GGA-PBE gives Cs2NiP2 (Cmcm) an E_form of -0.47 eV per atom.
GGA-PBEsol predicts that CdPb₅S₆ (Cmm2, orthorhombic) (remark: doubtful: it includes the strain energy of another functional's geometry) has an E_form of -0.49 eV per atom.
MACE-MPA-0 (machine-learned potential) predicts that Ga2SbBN4 (P-6m2) (remark: doubtful: it includes the strain energy of another functional's geometry) has an E_form of 0.77 eV per atom.
GGA-PBEsol predicts that Zr₂CN (Fmmm, orthorhombic) has an E_form of -1.50 eV per atom.
GGA-PBE gives Cu3Au-type Nb₃Si an E_form of -0.24 eV per atom.
GGA-PBE gives AgCuH₂O₂ (P4̄m2, tetragonal) an E_form of -0.40 eV per atom.
optB86b-vdW gives La4TiCAs4 (P-6m2) (remark: doubtful: it includes the strain energy of another functional's geometry) an E_form of -0.68 eV per atom.
GGA-PBEsol gives Ca2PbZrO6 (Fm-3m) an E_form of -2.39 eV per atom.
PBE+U gives Gd₂Cd₃Bi₄ (Cmce, orthorhombic) an E_form of -0.24 eV per atom.
GGA-PBE gives CoMn₃Te₄ (C2/m, monoclinic) an E_form of -0.08 eV per atom.
GGA-PBEsol gives RuCo3Si8 (Cmmm) an E_form of -0.49 eV per atom.
GGA-PBEsol gives TaV₃Si₃Ge (Pmm2, orthorhombic) an E_form of -0.29 eV per atom.